Computed values

When PrFe$_3$Ni$_6$As$_5$ (Ama2) is calculated with PBE, the volume is 14.4 Å³ per atom.
When TaAlCo$_6$ (P$\bar{6}$m2) is calculated with MACE-MPA-0 (machine-learned potential), the elastic constant C44 is 58.65 GPa, the Poisson's ratio (Hill average) is 0.351, the longitudinal speed of sound in a polycrystal is 5.372 km/s, the transverse speed of sound in a polycrystal is 2.575 km/s and the elastic Debye temperature is 378.1 K.
When HfTaNb2N4 (P-6m2) (P-6m2 order with 20% unlike pairs) is calculated with PBEsol, the density of states within about 0.4 eV of the Fermi level is 0.274 states/eV per atom.
When Cu$_2$CdSnO$_4$ (C2/m) (biaxially strained by +2% in the (001) plane) is calculated with PBE+D3(BJ), the energy relative to the unstrained cell is 7.206 meV/atom and the mean in-plane stress, positive in tension is 3.957 GPa.
We ran HSE06@PBE on hexagonal Lu$_2$O$_3$ and found that its calculated band gap is 5.47 eV. In the lab, Lu2O3 (cubic, Ia-3) shows a band gap of 5.8 eV.
When Fe$_2$CoPt (P4mm) is calculated with MACE-MPA-0 (machine-learned potential), the bulk modulus is 197 GPa.
When CoNi$_2$B$_3$ (Amm2) is calculated with PBE, the energy of formation is -0.29 eV per atom.
When Pb$_3$Si$_5$C$_4$Ge$_4$ (Pm) is calculated with PBE, the density of states within about 0.4 eV of the Fermi level is 0.314 states/eV per atom.
We ran PBEsol on a 2D sheet of ordered W$_{0.5}$Mo$_{0.5}$Se$_2$ (+2.4% in-plane uniaxial strain perpendicular to the shortest lattice vector) and found that its lattice constant a is 3.255 Å, its lattice constant b is 5.799 Å, its mean distance to the nearest neighbour is 2.520 Å, its height between the outermost atoms is 3.314 Å, its shortest distance from W to its first shell of neighbours is 2.522 Å and its longest distance from W to its first shell of neighbours is 2.534 Å.
When Nb$_6$HgSn (Pm$\bar{3}$) is calculated with revPBE (remark: doubtful: it includes the strain energy of another functional's geometry), the energy of formation is -0.02 eV per atom.
When CuIn$_2$SnO$_6$ (P$\bar{6}$m2) (biaxially strained by -1% in the (0001) plane) is calculated with PBEsol, the volume is 12.4 Å³ per atom.
When wurtzite AlN (P6$_3$mc) is calculated with PBE, the static permittivity is 8.8. When AlN (P63mc) is measured, the static permittivity is 9 (approximate).
We ran MACE-MPA-0+D3(BJ) (machine-learned potential) on CsRbAu$_2$O$_4$ (Amm2) (remark: doubtful: it relaxed to a cell whose proportions differ from the given one's by over 8%) and found that its bulk modulus is 36 GPa.
When TaW3Se8 (Imm2) is calculated with LDA, the volume is 19.9 Å³ per atom.
We ran PBEsol on NaCl-type HfC ([001] axis strained by +1.5%, remaining dimensions unchanged) and found that its lowest optical phonon at the zone centre (negative if imaginary) is 411.6 cm⁻¹.
When Sn$_7$Ge$_3$Si$_2$ (P3m1) ([1$\bar{1}$00] axis strained uniaxially by -0.8%) is calculated with LAK, the calculated band gap is 0.00 eV.
We ran PBE on YScB$_2$N$_4$ (Cm) and found that its energy of formation is -0.90 eV per atom.
When CdHg$_2$Te$_3$ (C2) ([100] axis strained uniaxially by -0.75%) is calculated with PBEsol, the volume is 30.0 Å³ per atom.
We ran AM05 on ScCu$_2$ (P6/mmm) (at 3 GPa) and found that its density of states within about 0.2 eV of the Fermi level is 0.720 states/eV per atom and its mean Fermi velocity is 4.496 10⁵ m/s.
We ran RPBE on PtIrSi (Pm) and found that its volume is 14.9 Å³ per atom.
When a 2D sheet of Mn$_2$AsPS$_6$ (ε$_{biax}$ = +6% in plane) is calculated with r2SCAN, the largest spin moment on one atom is 4.125 μB, the energy relative to the unstrained cell is 57.00 meV/atom and the mean in-plane stress, positive in tension is 4.076 N/m.
We ran r2SCAN on Ag$_3$Au$_3$Sn$_2$ (P$\bar{6}$m2) and found that its energy of formation is -0.01 eV per atom.
When CaMg$_2$Mn$_2$O$_7$ (Cmc2$_1$) is calculated with PBE+U, the energy of formation is -2.52 eV per atom.
When a 2D sheet of NbTe$_2$ is calculated with r2SCAN (remark: without LO-TO splitting), the top optical phonon is 267 cm⁻¹.